Computed values

Within r2SCAN+rVV10, substitutional Zn on the Sn site in a freestanding puckered SnS monolayer (remark: one charge is never the lowest in HSE06 (negative U); such values missed their lab check) is found to have a (0/1-) charge transition level above the VBM of 1.92 eV, a (0/1-) charge transition level below the CBM of -0.05 eV, an ε(0/-1) − E_vac of -3.03 eV, a (1-/2-) charge transition level above the VBM of 2.00 eV, a (1-/2-) charge transition level below the CBM of -0.13 eV and an ε(-1/-2) − E_vac of -2.95 eV.